First-principles data

[r²SCAN] the 180° domain wall on (10-10) in wurtzite InN, the zigzag inversion boundary IDB* (remark: not checked against measurements; one structure has almost no gap): wall energy = 207.7 mJ/m², areal energy barrier for rigid domain-wall motion by one step = 356.7 mJ/m²
[r²SCAN] 90° ferroelectric domain wall lying in the (101) plane of Pca2_1 Hf0.75Zr0.25O2 in the head-to-tail configuration, a twin that exchanges a and c, by the operation (c,-b,a), cations ordered with one Zr in each 12-atom cell (remark: not checked against measurements): wall energy = 614.1 mJ/m², barrier for the whole wall to move one step, with oxygen staying in its cation tetrahedron = 63.7 mJ/m², polarisation change across the wall, with oxygen remaining in its cation tetrahedron = 72.2 μC cm⁻²
[HSE06 on r2SCAN+rVV10 geometries] 180° (11-20) wall in R3c-structured LiNb0.500Ta0.500O3, the Y wall, one random arrangement of 220 sites (remark: not checked against measurements): wall energy = 123 mJ/m², average Peierls-type barrier for one-step motion of a flat domain wall = 25 mJ/m²
[r2SCAN on r2SCAN+rVV10 geometries] 180° DW on (11-20) in wurtzite-type Al0.750Mg0.125Ti0.125N, armchair 180° wall, one random site decoration, 240 sites (remark: not checked against measurements): wall energy = 249 mJ/m², average Peierls-type barrier for one-step motion of a flat domain wall = 217 mJ/m²
[PBEsol on r2SCAN+rVV10 geometries] 180° DW on (10-10) in wurtzite-type Al0.574Mg0.213Zr0.213N, IDB* zigzag wall, one random alloy configuration, 216-site supercell (remark: not checked against measurements): wall energy = 163 mJ/m²
[r2SCAN+rVV10] 180° domain wall on (010) in polar orthorhombic (Pca21) Hf0.982Si0.018O2, opposite tetragonal pattern on the two sides, polar layers in registry, local Pbca structure, one random alloy configuration, 168-site supercell (remark: not checked against measurements): wall energy = -37 mJ/m²
[HSE06 on r2SCAN+rVV10 geometries] 180° DW on (11-20) in wurtzite-type Al0.500Mg0.250Ti0.250N, armchair 180° wall, one random site decoration, 240 sites (remark: not checked against measurements): wall energy = 200 mJ/m², average Peierls-type barrier for one-step motion of a flat domain wall = 155 mJ/m²
[r2SCAN+rVV10] 180° DW on (10-10) in wurtzite-type Al0.667Yb0.333N, IDB* zigzag wall, one random alloy configuration, 216-site supercell (remark: not checked against measurements): wall energy = 155 mJ/m², average Peierls-type barrier for one-step motion of a flat domain wall = 371 mJ/m²
[PBEsol] 180° DW on (11-20) in wurtzite-type ZnS, armchair inversion domain wall, biaxial strain of -4% normal to the polar axis (remark: not checked against measurements): wall energy = 246.2 mJ/m², areal energy barrier for rigid domain-wall motion by one step = 188.7 mJ/m², change in polarization across the domain wall = 144.9 μC cm⁻²
[LDA on r2SCAN+rVV10 geometries] 180° DW on (21-30) in wurtzite-type Ga0.935Sc0.065N, IDB*, kink density 1 per 2.5 cells, wall displacement via kink migration, single random-alloy realization, 216 sites (remark: not checked against measurements): wall energy = 339 mJ/m²
[r2SCAN on r2SCAN+rVV10 geometries] 180° DW on (11-20) in wurtzite-type Al0.917Mg0.042Zr0.042N, armchair 180° wall, one random site decoration, 240 sites (remark: not checked against measurements): wall energy = 257 mJ/m², average Peierls-type barrier for one-step motion of a flat domain wall = 287 mJ/m²
[LDA on r2SCAN+rVV10 geometries] 180° DW on (11-20) in wurtzite-type Al0.500Sc0.250Ga0.250N, armchair 180° wall, one random site decoration, 240 sites (remark: not checked against measurements): wall energy = 225 mJ/m², average Peierls-type barrier for one-step motion of a flat domain wall = 202 mJ/m²